Calculated properties

Ti2MoCu (space group Fm-3m)
functional: HSE06 hybrid DFT
density of states within about 0.4 eV of the Fermi level: 0.619 states/eV per atom

MgTaPt2 (space group P4/mmm), (110) surface, 8.1 Å film
functional: HISS+SOC
work function: 4.6 eV

SnGeS<sub>2</sub>Se<sub>2</sub> (space group P2<sub>1</sub>/m), sheet, 1 monolayer
functional: EV93
remark: doubtful
electron affinity: 5.1 eV

Mo-Pd-Cu compound MoPd<sub>5</sub>Cu<sub>2</sub> (space group Fmmm)
functional: MACE-MPA-0 (machine-learned potential)
volume: 14 Å³/atom

Pt-Co-Rh-Ni compound Pt<sub>2</sub>Co<sub>5</sub>Rh<sub>3</sub>Ni<sub>6</sub> (space group C2)
functional: r2SCAN meta-GGA
formation energy: 0.0 eV/atom

In3N2P (space group Imm2), (100) surface, 7.4 Å film
functional: MACE-MPA-0 (machine-learned potential)
surface energy: 0.7 J/m2

(100) GaIn<sub>2</sub>P<sub>2</sub>Sb surface (space group I-4m2), d<sub>slab</sub> = 8.4 Å
functional: HISS
calculated band gap: 1.3 eV

PtCoFe<sub>2</sub>La<sub>2</sub>B<sub>4</sub> (space group C222)
functional: HSE06 hybrid DFT
remark: doubtful: the average over energy may be far from the value at the Fermi level itself, and can even change the other way
density of states within about 0.4 eV of the Fermi level: 0.252 states/eV per atom

Ga<sub>2</sub>CuS<sub>3</sub>I (space group P1)
functional: GGA-PBEsol
remark: doubtful: it relaxed to a cell whose proportions differ from the given one's by over 8%
electron effective mass: 0.18 m_e

niobium nickel antimonide Nb<sub>3</sub>Ni<sub>5</sub>Sb<sub>5</sub> (space group C2), (100) face, d<sub>slab</sub> = 13.8 Å
functional: DFT-LDA
remark: doubtful: the k-mesh, or the interpolation on it, may be too coarse
work function: 4.4 eV

AlBeNa<sub>4</sub>Si<sub>4</sub>O<sub>12</sub>Cl (space group I-4), point defect Cd<sub>Na</sub>, 1-in-8 replacement
functional: HSE06 hybrid DFT
calculated widest gap near the Fermi level: 3.604 eV
calculated gap between filled and empty levels: 1.267 eV
net spin moment of the cell: 1 μB
largest spin moment on one atom: 0.270 μB

magnesium tin oxide Mg<sub>2</sub>SnO<sub>4</sub> (space group Pbam)
functional: HSE06+BSE
refractive index at 589 nm with excitons: 1.867

InSb<sub>3</sub>SeTe<sub>5</sub> (space group R3m), neutral point defect Se<sub>Te</sub> (site 4 of 5), 40-atom supercell, elemental reference states
functional: rVV10
formation energy: -0.1 eV

hafnium titanium molybdenum nitride Hf<sub>2</sub>TiMoN<sub>2</sub> (space group Amm2), point defect S<sub>N</sub> (next to 4 Hf, 1 Mo and 1 Ti), 1-in-8 replacement
functional: MS-PBEl
remark: doubtful: it includes the strain energy of another functional's geometry
substitution energy: 2.4 eV

Te<sub>4</sub>O<sub>9</sub> (space group R-3), point defect Ag<sub>Te</sub> (6-fold site), 1-in-8 replacement
functional: DD-RSH-CAM
remark: doubtful: a hybrid seldom loses a moment, so this one has probably kept a false state from its start
calculated widest gap near the Fermi level: 1.953 eV
calculated gap between filled and empty levels: 0.000 eV
net spin moment of the cell: 0.000 μB
largest spin moment on one atom: 0.000 μB

Ni-Au-Sn compound Ni<sub>4</sub>Au<sub>2</sub>Sn<sub>7</sub> (space group C2/m), (100) face, d<sub>slab</sub> = 13.2 Å
functional: r2SCAN+rVV10
density of states within about 0.2 eV of the Fermi level: 0.432 states/eV per atom

Pb<sub>6</sub>S<sub>2</sub>Se<sub>3</sub>Te (space group P-1), neutral point defect v<sub>Pb</sub> (next to 2 S, 3 Se and 1 Te), 36-atom supercell, elemental reference states
functional: HSE06 hybrid DFT
remark: doubtful: it includes the strain energy of another functional's geometry
formation energy: 2.4 eV

Cd5S2Te3 (space group Imm2), (100) surface, 8.8 Å film
functional: PET-OMat-S+D3(BJ) (machine-learned potential)
surface energy: 0.4 J/m2

Ir-Co-Ni compound IrCo<sub>4</sub>Ni<sub>3</sub> (space group P3m1)
functional: r2SCAN meta-GGA
bulk modulus: 226 GPa

strontium lead sulfide Sr<sub>4</sub>PbS<sub>5</sub> (space group I4/mmm), (100) face, d<sub>slab</sub> = 8.4 Å
functional: r2SCAN+rVV10
surface energy: 0.9 J/m2

Ba-Rh-Pd-Ga compound BaRhPd<sub>2</sub>Ga<sub>4</sub> (space group R-3m)
functional: EV93
density of states within about 0.4 eV of the Fermi level: 0.432 states/eV per atom

beta-GaS, point defect Zr<sub>Ga</sub>, 1-in-16 replacement
functional: PBEsol+SOC
net spin moment of the cell: 1 μB
largest spin moment on one atom: 0.444 μB
largest orbital moment on one atom, in size: 0.029 μB

calcium yttrium selenide Ca<sub>4</sub>YSe<sub>5</sub> (space group I4/mmm), (100) face, d<sub>slab</sub> = 8.2 Å
functional: r2SCAN meta-GGA
mean distance to the nearest neighbour: 2.847 Å
distance between the film's outermost nuclei: 6.441 Å
shortest distance between two atoms: 2.800 Å

Cs2SnCl4Br2 (space group I4/mmm), (100) surface, 3.8 Å film
functional: N12
calculated smallest direct gap: 2.615 eV